DFT results

Formula	Space group	Theory	Formation energy [eV per atom]
CaZn3O4	Cm	DFT (PBEsol)	-1.80